Within PBEsol, Ba3MgO4 (Pm-3m) (remark: doubtful: the cell and its end members may not have kept one structure) is found to have an energy of mixing from MgO and BaO in the Fm-3m structure of 352.5 meV/atom.